| Formula | Symmetry | System | Functional | Remark | CQ(²⁵Mg) [MHz] | Spin density integrated over the atom's Voronoi cell [electrons] |
|---|---|---|---|---|---|---|
| MgO | Fm-3m | F on O's site next to a vacancy of Mg, charge +2, spin 3/2, about C2v symmetry, nucleus: Mg with 6 O at 2.00 to 2.25 Å, 2.25 Å from the atom with the most spin, mean of 2 alike | r2SCAN on HSE06 geometries | HSE06, which gave the structure, may spread the hole too far | 4.19 | 0.004 |